At the rev-vdW-DF2 level, the bond-breaking step MoCl5* → MoCl4* + Cl* on oxygen-precovered molybdenum (110), 10.7 O nm⁻² (cell cross-section 1.12 nm^2) (remark: this method missed its lab check on clean surfaces' barriers; the layer has a lower arrangement that the search missed; the layer rearranges into a higher form than its reference, and a lower one may exist; further bonds break past the saddle) shows an Ea,app (from the gas-phase reactant) of -2.10 eV. At the transition-state theory with Eckart tunneling on ωB97M-V//ωB97X-D3(BJ) level, the vapor-phase conversion of TiF4 and BCl3 into TiClF3 and BCl2F by exchange of ligands (remark: not checked against measurements; part of the path wasn't followed, so the barrier may be higher) shows a log10 of the per-collision reaction probability at 100 °C in the high-pressure limit of -6.5, a log10 of the per-collision reaction probability at 200 °C in the high-pressure limit of -6.0, a log10 of the per-collision reaction probability at 300 °C in the high-pressure limit of -5.7 and a log10 of the per-collision reaction probability at 400 °C in the high-pressure limit of -5.4. According to ωB97M-V/C-PCM//B3LYP-D4, Y-O bond breaking by HF2⁻(aq) in Y2O3 modeled as an Y(OH)F(H2O)-OY(OH)2(H2O) cluster (microsolvated by 3 extra waters, 1 mol/L etchant, metal binds the entering ligand first) (remark: this method missed its lab check; no saddle was found, so a constrained structure stands in for it; includes the metal's uptake of water; the metal may hold too few waters; forms with a further bridge, which can be much lower, were left out) has a free energy of the third transition state (Y-O bond breaking) with respect to the isolated reactants at 25 °C of -124.5 kJ/mol. At the r2SCAN-D4//ωB97X-D3(BJ) level, Ge(NH2)⁻ formation by electron attachment to gas-phase GeF(NH2) with loss of a neutral fluorine atom (remark: not checked against measurements) shows a reaction threshold energy from thermochemistry at 0 K of 5.14 eV. At the detailed balance with unit sticking on r2SCAN+rVV10//rev-vdW-DF2 level, adsorbed CH3 on W(110) (remark: the same calculation in rev-vdW-DF2 missed its lab check on binding energies) shows a common logarithm of the desorption rate coefficient k_des in s⁻¹ at 200 °C of -11.9, a common logarithm of the desorption rate coefficient k_des in s⁻¹ at 300 °C of -6.9 and a common logarithm of the desorption rate coefficient k_des in s⁻¹ at 400 °C of -3.4. At the r2SCAN+rVV10 level, the etch step (*Si)3SiH + CF3(g) → (*Si)3Si• + CHF3(g) (CF3• taking H) on (111)-oriented silicon in which every top surface atom carries one H atom (supercell cross-section 1.15 nm²) shows an outward dipole difference per cell, μ_final − μ_initial, between the surfaces after and before the step, with any gaseous product desorbed of -0.01 e Å. According to HSE06, migration of the Si_{Al}–v_{Al} pair in theta-alumina (path: the lowest for long-range travel along one line, charge -2) (remark: not checked against measurements) has a migration barrier Em of 3.53 eV. According to r2SCAN on HSE06 geometries, Cr on Si's site in 4H-SiC (P63mc) (4H polytype, charge 0, spin 1, on the quasi-cubic site of Si, about C3v symmetry, nucleus: Si with 4 C at 1.88 to 1.89 Å, 5.07 Å from the atom with the most spin) has an integrated spin magnetization in the atom's Voronoi volume of 0.000 electrons. At the r2SCAN level, Ta on Ge's site in diamond-cubic Ge (Fd-3m) (charge -1, 2 unpaired electrons) shows an isotropic on-site force constant of Ta of 15.7 eV/Å². According to r2SCAN+rVV10, the etch step (*O)Si(CH3)3 + H2O(g) → *OH + Si(CH3)3(OH)(g) (H2O breaking the last Si-O back bond) on α-cristobalite SiO2(101) surface with 4.9 single silanols/nm² (supercell cross-section 1.63 nm²) (remark: charges from the smooth valence density) has a Bader charge of the reacting Si atom at the transition state of 2.88 e and a Bader charge of the reacting H atom at the transition state of 0.70 e. According to RPBE//rev-vdW-DF2, the reaction SiHCl3* → SiHCl2* + Cl* on Co/Si-terminated CoSi2(110) (remark: not checked against measurements) has a reaction energy for separately adsorbed reactants and products of -0.60 eV. At the r2SCAN level, an O atom (neighbours Ga at 1.90 Å (which has 5 O), Zn at 2.03 Å (5 O), In at 2.08 Å (4 O); 2.6 Å from the defect) at an O vacancy holding one H (charge +1; as H on metal; the missing O was bonded to 2 In, 1 Ga and 1 Zn; nearest metals In at 2.0 Å, Zn at 2.1 Å, Ga at 2.2 Å, In at 2.8 Å and Zn at 3.2 Å) in amorphous form of InGaZnO4 (remark: not checked against measurements; a learned potential made the glass; without the cell's charged background, about 0.2 eV higher per unit of positive charge; with the core hole its sign may differ) shows an initial-state contribution to the O 1s binding energy shift from the average over O atoms in the defect-free film of -0.01 eV and an initial-state oxygen 1s core-electron binding energy minus that of the same atom without the defect of 0.59 eV. At the optB88-vdW//rev-vdW-DF2 level, CH2CHCHCHO* + O* -> CH2CHCHCO* + OH* on Rh (111) (remark: not checked against measurements) shows a reaction energy for separately adsorbed reactants and products of 0.04 eV. According to transition-state theory on rev-vdW-DF2//r2SCAN+rVV10, the reaction C2H5O* + H2O → EtOH + OH* at a full inhibitor layer of ethanol (bound by EtOH → C2H5O* + ½ H2; 4.7 per nm²) on clean (111) facet of Cu (at a gas pressure of 10 Pa, in a 1.48 nm² simulation cell) (remark: r2SCAN+rVV10 missed its lab check on layers' densities and losses; includes a rearrangement of the surface) has a log10 of net reaction events per site per second at 150 °C, disregarding competing reactions of 1.3, a log10 of net reaction events per site per second at 250 °C, disregarding competing reactions of 2.0, a log10 of net reaction events per site per second at 350 °C, disregarding competing reactions of 2.1 and a log10 of net reaction events per site per second at 450 °C, disregarding competing reactions of 2.1. At the transition-state theory on optB88-vdW//r2SCAN+rVV10 level, the reaction BuSH → C4H9S* + H* (by C-H scission; BuSH = butanethiol) on clean (111) facet of Pt (at a gas pressure of 10 Pa, in a 1.07 nm² simulation cell) (remark: r2SCAN+rVV10 missed its lab check on sticking probabilities; its electronic state is in doubt; with estimated vibrations) shows a decadic logarithm of the rate coefficient in s⁻¹ for reaction out of the adsorbed state at 250 °C of 3.6. At the rev-vdW-DF2 level, decomposition of adsorbed Co(CH2CHCH2)(CO)2 to adsorbed Co(CH2CHCH2)(CO) and adsorbed CO on Co/Si-terminated CoSi(100) (remark: the barrier may be too low, as DFT didn't follow the whole path) shows a Co–C distance in the transition state, breaking bond of 2.35 Å, a magnitude of the TS imaginary frequency with the slab atoms held fixed of 103 cm^-1, a net Bader charge of the adsorbate at the transition state of -0.60 e and a ZPE(TS) − ZPE(reactant state) of 0.01 eV.